{"formula": "15R-ZnS", "sg": "R3m", "xc": "GGA-PBE", "formation energy from the elements [eV per atom]": -0.82, "measured": "ZnS (sphalerite, F-43m): formation enthalpy -202.9 kJ/mol (298 K)"}
{"formula": "Al5Mg2", "sg": "I4/mmm, No. 139", "xc": "SevenNet-l3i5 (machine-learned potential)", "formation energy from the elements [eV per atom]": 0.01}
{"formula": "AlInO3", "sg": "R-3, No. 148", "xc": "SevenNet-0 (machine-learned potential)", "formation energy from the elements [eV per atom]": -2.27}
{"formula": "In4Te2SeS", "sg": "Cm, No. 8", "xc": "LDA", "remark": "doubtful: it includes the strain energy of another functional's geometry", "formation energy from the elements [eV per atom]": -0.34}